First-principles data

corundum (aluminium oxide), chlorine-for-oxygen substitution (Cl_O), charge state +1, free-carrier scattering neglected, defect concentration 1 × 10²⁰ cm⁻³, directionally averaged
functional: HSE06 (partly with r²SCAN force constants) + T-matrix and Boltzmann transport
remark: the same calculation in r2SCAN missed its lab check on dopants that give free carriers; the defect's scattering is probably a little low
lattice thermal conductivity at 300 K (free paths limited by boundaries to 20 nm): 11.2 W/(m K)
lattice thermal conductivity at 300 K (free paths limited by boundaries to 100 nm): 18.2 W/(m K)
lattice thermal conductivity at 300 K (free paths limited by boundaries to 1000 nm): 27.0 W/(m K)

magnesia (MgO) (space group Fm-3m), hafnium-for-magnesium substitution (Hf_Mg), 1×10²⁰ cm⁻³ of defects in the +2 charge state, neglecting phonon-carrier scattering
functional: HSE06 (partly with r²SCAN force constants) + T-matrix and Boltzmann transport
remark: the same calculation in r2SCAN missed its lab check on dopants that give free carriers; the defect's scattering is probably a little low
lattice thermal conductivity at 300 K (with only the defect's force-constant change): 46.9 W/(m K)

wurtzite ZnO (space group P63mc), As on O's site, neutral, 1 unpaired electron, 1e20 defects/cm³
functional: r²SCAN + T-matrix and Boltzmann transport
remark: this method missed its lab check; leaves out scattering by the defect's spin or reorientation
lattice thermal conductivity at 300 K (perpendicular to c): 22.7 W/(m K)
lattice thermal conductivity at 300 K (along c): 27.9 W/(m K)

monoclinic hafnium dioxide (space group P21/c), hydrogen at an interstitial site (H_i), charge state +1, free-carrier scattering neglected, directionally averaged
functional: HSE06 (partly with r²SCAN force constants) + T-matrix and Boltzmann transport
remark: the same calculation in r2SCAN missed its lab check on dopants that give free carriers; the defect's scattering is probably a little low; the host's anharmonic force constants fit less well than usual
lattice thermal conductivity at 300 K (1e17 defects/cm³): 13.1 W/(m K)
lattice thermal conductivity at 300 K (1e18 defects/cm³): 13.0 W/(m K)
lattice thermal conductivity at 300 K (1e19 defects/cm³): 13.0 W/(m K)
lattice thermal conductivity at 300 K (1e20 defects/cm³): 12.5 W/(m K)
lattice thermal conductivity at 300 K (1e21 defects/cm³): 9.66 W/(m K)

wurtzite aluminum nitride, zinc-for-aluminum substitution (Zn_Al), charge state -1, free-carrier scattering neglected, defect concentration 1 × 10²⁰ cm⁻³, directionally averaged
functional: HSE06 (partly with r²SCAN force constants) + T-matrix and Boltzmann transport
remark: the same calculation in r2SCAN missed its lab check on dopants that give free carriers; the defect's scattering is probably a little low
lattice thermal conductivity at 300 K (with only the defect's force-constant change): 250 W/(m K)

zinc-blende CdTe (space group F-43m), Zn on Cd's site, neutral, 1e20 defects/cm³
functional: HSE06 (partly with r²SCAN force constants) + T-matrix and Boltzmann transport
remark: the same calculation in r2SCAN missed its lab check; a lower structure may have been missed; this charge state may not be the stable one
lattice thermal conductivity at 300 K (free paths limited by boundaries to 20 nm): 1.38 W/(m K)
lattice thermal conductivity at 300 K (free paths limited by boundaries to 100 nm): 2.62 W/(m K)
lattice thermal conductivity at 300 K (free paths limited by boundaries to 1000 nm): 4.60 W/(m K)

beta-silicon carbide, platinum-for-carbon substitution (Pt_C), net charge: +1, unpaired electrons: 1, free-carrier scattering omitted
functional: r²SCAN + T-matrix and Boltzmann transport
remark: this method missed its lab check on dopants that give free carriers; the defect's scattering is probably a little low; leaves out scattering by the defect's spin or reorientation; rough, as it's largely extrapolated to long waves
lattice thermal conductivity at 300 K (1e21 defects/cm³): 39.1 W/(m K)

wurtzite GaN (space group P63mc), S on N's site, charge +1, no free-carrier scattering, 1e20 defects/cm³, averaged over directions
functional: PBEsol (partly with r²SCAN force constants) + T-matrix and Boltzmann transport
remark: the same calculation in r2SCAN missed its lab check on dopants that give free carriers; the defect's scattering is probably a little low
lattice thermal conductivity at 300 K (with only the defect's force-constant change): 156 W/(m K)